When a random alloy of Cd0.733Sr0.267CN2 (R-3m) is calculated with DFT-r2SCAN, the E_f is -0.27 eV per atom.
We ran DFT-r2SCAN on η-Mn3N2 (I4/mmm) and found that its E_f is -0.58 eV per atom. Experiment gives it a formation enthalpy of -191.6 kJ/mol (η, 298 K).
When a chemically disordered alloy of Ca0.875Y0.125TiO3 (Pnma) is calculated with r2SCAN+U, the E_f is -3.48 eV per atom.
When a random alloy of Ni0.5Ca0.5Nb2O6 (Pbcn) is calculated with r2SCAN+U, the E_f is -2.92 eV per atom.
We ran DFT-r2SCAN on GdFeO3-type TiLaO3 and found that its E_f is -3.52 eV per atom.
We ran DFT-r2SCAN on a chemically disordered alloy of LaSc0.5In0.5O3 (Pnma) and found that its E_f is -3.31 eV per atom.
When a random alloy of FeInO3 (R-3c) is calculated with r2SCAN+U, the E_f is -1.77 eV per atom.
When Sc3S4 (C2/m) is calculated with DFT-r2SCAN, the E_f is -2.22 eV per atom.
We ran DFT-r2SCAN on macedonite (TiPbO3) and found that its E_f is -2.54 eV per atom. In the lab, it shows a formation enthalpy of -1195 kJ/mol, or -2.4765 eV/atom (298 K).
When orthorhombic Hf(SO4)2·4H2O (Fddd) is calculated with r2SCAN+rVV10, the E_f is -1.60 eV per atom.
We ran DFT-r2SCAN on Ba2Sn3O8 (C2/m) and found that its E_f is -2.28 eV per atom.
We ran r2SCAN+rVV10 on tetragonal RuSrGe (P4/nmm) and found that its E_f is -0.52 eV per atom.
We ran DFT-r2SCAN on monoclinic NbAs2 (C2/m) and found that its E_f is -0.61 eV per atom.
We ran DFT-r2SCAN on a random alloy of Ba2Ta11Nb4O32 (R-3) and found that its E_f is -2.98 eV per atom.
When trigonal BiPtNi (P-3m1) is calculated with r2SCAN+rVV10, the E_f is -0.08 eV per atom.
We ran DFT-r2SCAN on a chemically disordered alloy of Sc0.5Y0.5B12 (Fm-3m) and found that its E_f is -0.24 eV per atom.
We ran r2SCAN+U on a random alloy of Ni0.25Mg0.75Ta2O6 (P42/mnm) and found that its E_f is -3.12 eV per atom.
We ran DFT-r2SCAN on trigonal Hf3Sc2N4 (P-3m1) and found that its E_f is -1.89 eV per atom.
When orthorhombic NiSr4 (Cmce) is calculated with r2SCAN+rVV10, the E_f is 0.04 eV per atom.
We ran DFT-r2SCAN on a random alloy of CuSc0.1Ga0.9O2 (R-3m) and found that its E_f is -1.61 eV per atom.
We ran DFT-r2SCAN on a chemically disordered alloy of SrGe0.625Si0.375O3 (C2/c) and found that its E_f is -2.80 eV per atom.
We ran r2SCAN+rVV10 on monoclinic C8H7Co2O6P (Cc) and found that its E_f is -0.69 eV per atom.
We ran DFT-r2SCAN on BaAl2O4 (P6322) and found that its E_f is -3.32 eV per atom. Experimentally, BaAl2O4 (P63) has a formation enthalpy of -557.88 kcal/mol (298 K).
We ran DFT-r2SCAN on a chemically disordered alloy of Zr2NiP0.5As1.5 (P6_3/mmc) and found that its E_f is -1.21 eV per atom.
When a chemically disordered alloy of W0.767Nb0.233B (Cmcm) is calculated with DFT-r2SCAN, the E_f is -0.49 eV per atom.
We ran DFT-r2SCAN on NiAs-type CrTe and found that its E_f is -0.38 eV per atom.
When a chemically disordered alloy of Cu2Zn0.75Co0.25GeS4 (I-42m) is calculated with DFT-r2SCAN, the E_f is -0.54 eV per atom.
When a random alloy of HgTe0.886S0.114 (F-43m) is calculated with r2SCAN+rVV10, the E_f is -0.16 eV per atom.
When a chemically disordered alloy of Cr0.5Nb0.5Si2 (P6_222) is calculated with DFT-r2SCAN, the E_f is -0.32 eV per atom.
When a random alloy of In6W0.75Te0.25O12 (R-3) is calculated with DFT-r2SCAN, the E_f is -1.89 eV per atom.
We ran r2SCAN+rVV10 on SrCaNiGa (R3m) and found that its E_f is -0.29 eV per atom.
When a random alloy of Cd0.5Mg0.5GeAs2 (I-42d) is calculated with r2SCAN+rVV10, the E_f is -0.24 eV per atom.